Formula; Space group; System; Method; Remark; Result
Ruddlesden–Popper NaNdTiO4; No. 129; cobalt substituting for titanium; r2SCAN with HSE06 band edges; "further charges may be stable; The perfect crystal gains by a distortion that a defect or a carrier set off in another calculation, so it is probably unstable at 0 K, and these numbers are for the undistorted form; 4f levels left out"; "(+/2+) double donor level above the valence band 0.22 eV; (+/2+) double donor level below the conduction band 4.06 eV; (0/+) donor level above the valence band 1.24 eV; (0/+) donor level below the conduction band 3.05 eV; (−/0) acceptor level above the valence band 1.81 eV; (−/0) acceptor level below the conduction band 2.48 eV"
β-Si3N4; P63/m; Ge on Si's site next to Ti on Si's site; HSE; -; "(−/0) acceptor level above the valence band 3.62 eV; (−/0) acceptor level below the conduction band 2.16 eV"
strontium gallate; No. 4; chlorine substituting for oxygen, site 2a at 0.34 0.49 0.35; r2SCAN with HSE06 band edges; -; "(−/+) transition level above the valence band 4.01 eV; (−/+) transition level below the conduction band 0.79 eV"
magnesium cadmium zinc oxide Mg6CdZnO8; No. 123; interstitial hydrogen atom; r2SCAN with HSE06 band edges; -; "(−/+) transition level above the valence band 2.65 eV; (−/+) transition level below the conduction band 0.32 eV"
InGaZnO4; P2/m; N on O's site next to a vacancy of Ga, an ordered alloy; HSE; "the host may rearrange around N_O–v_Ga(+2); the host may rearrange around N_O–v_Ga(+1)"; "(+/2+) double donor level above the valence band 2.01 eV; (+/2+) double donor level below the conduction band 0.97 eV"
double perovskite Ba2MgWO6; Fm-3m; Mg on Ba's site; r2SCAN with HSE06 band edges; -; "(0/+) donor level above the valence band 0.66 eV; (0/+) donor level below the conduction band 3.66 eV"
tungstenite (tungsten disulfide); No. 194; chromium substituting for tungsten; HSE; -; "(−/0) acceptor level above the valence band 0.77 eV; (−/0) acceptor level below the conduction band 0.82 eV"
BaZnO2; P3121; interstitial O; r2SCAN with HSE06 band edges; -; "(−/0) acceptor level above the valence band 1.49 eV; (−/0) acceptor level below the conduction band 2.45 eV; (2−/−) double acceptor level above the valence band 1.83 eV; (2−/−) double acceptor level below the conduction band 2.11 eV"
orthorhombic calcium metagermanate perovskite; -; germanium vacancy; r2SCAN with HSE06 band edges; -; "(4−/3−) transition level above the valence band 2.05 eV; (4−/3−) transition level below the conduction band 1.83 eV"
zircon-type scandium phosphate; No. 141; scandium vacancy; r2SCAN with HSE06 band edges; -; "(3−/2−) triple acceptor level above the valence band 2.12 eV; (3−/2−) triple acceptor level below the conduction band 4.57 eV"
NbO(AsO4); No. 85; arsenic on the niobium site; HSE; further charges may be stable; "(+/2+) double donor level above the valence band 1.23 eV; (+/2+) double donor level below the conduction band 3.61 eV; (0/+) donor level above the valence band 1.96 eV; (0/+) donor level below the conduction band 2.87 eV; (2−/0) transition level above the valence band 3.52 eV; (2−/0) transition level below the conduction band 1.32 eV"
barium strontium oxide Ba5SrO6; No. 12; lanthanum substituting for barium, site 4g at 0 0.34 0; DD-RSH-CAM; -; "(0/+) donor level above the valence band 4.78 eV; (0/+) donor level below the conduction band 0.00 eV"